DFT results

Q: What does rev-vdW-DF2//r2SCAN+rVV10 give for SiCl₄ on α-cristobalite SiO₂(101) with 4.9 OCH₃/nm² (coverage 0.61 per nm², reacted: split into SiCl3 (on O) and CH3Cl (with CH3 from the surface, unbound), 1 Si-Cl bond opened) (remark: not checked against measurements; other products may be lower)?
A: The reactive adsorption energy from the gas (negative if exothermic) is -1.06 eV.

Q: What does rev-vdW-DF2//r2SCAN+rVV10 give for O₃/chlorinated m-HfO₂(1̄11) with 2.3 terminal + 6.9 bridging Cl nm⁻² (coverage 0.76 per nm², reacted: split into O2Cl (with Cl from the surface, unbound) and O (on Hf), 1 O-O bond opened) (remark: not checked against measurements; other products may be lower)?
A: The reactive adsorption energy from the gas (negative if exothermic) is -0.52 eV.

Task: estimate the rev-vdW-DF2 result for GaCl3 adsorbed on bare NiAl(110) (coverage 1.08 per nm², reacted: split into GaCl2 (on Al and Ni) and Cl (on Al and Ni), 1 Ga-Cl bond opened) (remark: the same calculation in r2SCAN+rVV10 missed its lab check; counts from the monomer, though the vapour can be largely dimers; other products may be lower).
Answer: reactive adsorption energy from the gas (negative if exothermic) -2.03 eV

Q: What does HSE06-D3//r2SCAN+rVV10 give for SiMe3Cl adsorbed on hydroxylated wurtzite ZnO(0001), with 5.6 bridging OH per nm² (coverage 0.92 per nm², reacted: split into SiC3H9 (on O) and Cl (on Zn), 1 Si-Cl bond opened) (remark: not checked against measurements; the slab has an unscreened polarization field; other products may be lower)?
A: The reactive adsorption energy from the gas (negative if exothermic) is -3.07 eV.

Task: estimate the r2SCAN+rVV10 result for NF₃ adsorbed on Si(100)-(2×1) with one NH₂ and one H per dimer, all NH₂ on the same side of the row (coverage 0.85 per nm², reacted: split into N (on Si) and 3 × F (on Si), 3 F-N bonds opened) (remark: not checked against measurements; other products may be lower).
Answer: reactive adsorption energy from the gas (negative if exothermic) -11.21 eV

Q: What does r2SCAN+rVV10 give for BuPO3H2 adsorbed on bare W(110) (coverage 0.67 per nm², reacted: split into C4H10PO2 (on W) and OH (on W), 1 P-O bond opened) (remark: this method missed its lab check; other products may be lower)?
A: The reactive adsorption energy from the gas (negative if exothermic) is -3.77 eV.

Q: What does vdW-DF2 give for BuPO3H2 adsorbed on TiN(111), with a full layer of O in the places of the next N (coverage 0.68 per nm², reacted: split into C4H10PO3 (on Ti) and H (on O), 1 O-H bond opened) (remark: not checked against measurements; an idealized termination; other products may be lower)?
A: The reactive adsorption energy from the gas (negative if exothermic) is -2.50 eV.

Q: What does rev-vdW-DF2//r2SCAN+rVV10 give for EtSH adsorbed on hydroxylated hexagonal La2O3(0001), with 10.0 OH per nm² (coverage 0.83 per nm², reacted: split into C2H5S (on La) and H (on O), 1 S-H bond opened) (remark: not checked against measurements; one of several forms of this termination; the surface is metastable, as it has a lower form; other products may be lower)?
A: The reactive adsorption energy from the gas (negative if exothermic) is -1.03 eV.

Task: estimate the RPBE-D3//r2SCAN+rVV10 result for HCl adsorbed on hydroxylated monoclinic ZrO₂(1̄11), with 2.3 terminal OH, 2.3 bridging OH and 2.3 H₂O per nm² (coverage 0.75 per nm², reacted: split into Cl (on Zr) and H (on O), 1 Cl-H bond opened) (remark: not checked against measurements; other products may be lower).
Answer: reactive adsorption energy from the gas (negative if exothermic) -1.47 eV

Q: What does rev-vdW-DF2 give for adsorbed SiCl₄ on bare Cu(111) (coverage 1.14 per nm², reacted: split into SiCl3 (on Cu) and Cl (on Cu), 1 Si-Cl bond opened) (remark: the same calculation in r2SCAN+rVV10 missed its lab check; other products may be lower)?
A: The reactive adsorption energy from the gas (negative if exothermic) is -1.12 eV.

Q: What does r2SCAN+rVV10 give for Cl₂ on Ge(100)-(2×1) with each dimer atom capped by a single H (coverage 0.78 per nm², reacted: split into 2 × Cl (on Ge), 1 Cl-Cl bond opened) (remark: not checked against measurements; other products may be lower)?
A: The reactive adsorption energy from the gas (negative if exothermic) is -3.14 eV.

Q: What does vdW-DF2 give for tricarbonyl(1,3-cyclohexadiene)ruthenium adsorbed on bare β-Mo2N(001) (coverage 0.69 per nm², reacted: split into RuC8H8O2 (on Mo and N) and CO (on Mo), 1 Ru-C bond opened) (remark: the same calculation in r2SCAN+rVV10 missed its lab check; the surface is metastable, as it has a lower form; other products may be lower)?
A: The reactive adsorption energy from the gas (negative if exothermic) is -1.80 eV.

Q: What does vdW-DF2 give for thiophene adsorbed on bare Ru(0001) (coverage 0.99 per nm², reacted: its S on 2 Ru, 1 of its C on 3 Ru, 3 of its C on 1 Ru, 1 of its H on 1 Ru, rearranged, and in the adsorbate 1 S-C bond opened) (remark: the same calculation in r2SCAN+rVV10 missed its lab check; other products may be lower)?
A: The reactive adsorption energy from the gas (negative if exothermic) is -2.07 eV.

Task: estimate the HSE06-D3//r2SCAN+rVV10 result for HF adsorbed on hydroxylated tetragonal SrTiO₃(001), SrO-terminated, with 3.3 OH bridging two Sr and 3.3 lattice OH per nm² (coverage 0.83 per nm², reacted: split into F (on Sr) and H (on O), 1 F-H bond opened) (remark: not checked against measurements; the real surface's reconstruction is left out; the surface is metastable, as it has a lower form).
Answer: reactive adsorption energy from the gas (negative if exothermic) -1.82 eV

Task: estimate the rev-vdW-DF2 result for MoOCl₄ on p(2×1)-O/Mo(110), 0.5 ML O in threefold hollows (coverage 0.89 per nm², reacted: split into MoOCl3 (on Mo and O) and Cl (on Mo), 1 Mo-Cl bond opened) (remark: not checked against measurements; other products may be lower).
Answer: reactive adsorption energy from the gas (negative if exothermic) -3.26 eV

Task: estimate the HSE06-D3//r2SCAN+rVV10 result for H₂S on bare C-type (bixbyite) Y₂O₃(111) (coverage 0.52 per nm², reacted: split into SH (on Y) and H (on O), 1 S-H bond opened) (remark: not checked against measurements; other products may be lower).
Answer: reactive adsorption energy from the gas (negative if exothermic) -2.84 eV